First-principles data

crystal; space group; functional; remark; mixing energy relative to GdScO3 and GdLuO3 in the Pnma structure [meV/atom]
gadolinium lutetium scandium oxide Gd4Lu3ScO12; P-1; DFT-HSE06; doubtful: it includes the strain energy of another functional's geometry; 5.457